First-principles data

1. InRuO4 (#13): r2SCAN net magnetization 0.00 μ_B/atom
2. SmPd2Ga2 (I4/mmm): r2SCAN r2SCAN resistivity of a square wire of width 8 nm at room temperature, including any spin-orbit correction 32.8 μΩ cm, r2SCAN Drude scattering time τ of electrons at room temperature, including any SOC correction 6.6 fs, Ziman resistivity ρ_e-ph at T = 77 K (r²SCAN plus SOC correction, if any) 5.06 μΩ cm, plasma energy ħω_p calculated with r2SCAN, including any SOC shift 5.49 eV, r2SCAN phonon-limited temperature coefficient of resistivity α at room temperature with any correction for spin-orbit coupling 0.346 % per K, ratio of worst-direction to best-direction resistivity in r2SCAN, after any SOC correction 1.11